rhombohedral CdZn₃Se₄ in R3m, rhombohedral, +1.2% (11-20) biaxial strain by HSE06 → mean atomic volume 24.9 Å³/atom